{"formula": "C15 NdMg2(110)/cubic AlSb(110) contact", "xc": "r2SCAN+rVV10 with HSE06 band edges", "remark": "this method failed a lab check: a barrier's change between two metals on one substrate; 4f levels left out", "electron barrier [eV]": 0.929, "hole barrier [eV]": 0.625}